Simulation summary

r2SCAN+rVV10 predicts that CaAs2P (C2/m) has an energy of formation of -0.7 eV/atom.
DFT (r2SCAN) predicts that NiW (P2<sub>1</sub>/m, #11) has an energy of formation of 0.1 eV/atom.